DFT results

Si_3≡Si• near SiO$_2$ on Si$_{0.75}$Ge$_{0.25}$(001) strained to the Si lattice (0.8 Å into the Si0.75Ge0.25 from interface 2, total charge +1, reaction: Si-H → H in one of that atom's back bonds) was studied in r2SCAN (remark: one path at one site in one model; the same calculation in HSE06 missed its lab check), where its transition-state energy relative to the neutral passivated site and a hole at the Si$_{0.75}$Ge$_{0.25}$ valence-band maximum equals 2.05 eV.